Simulation summary

Formula, Space group, System, Theory, Volume [Å³/atom]
Ni3O4 spinel, -, (001)-plane biaxial strain: +3%, PBE+U, 9.3
ordered ZnS0.5Te0.5, "P-4m2, tetragonal", -, GGA-PBE, 24.6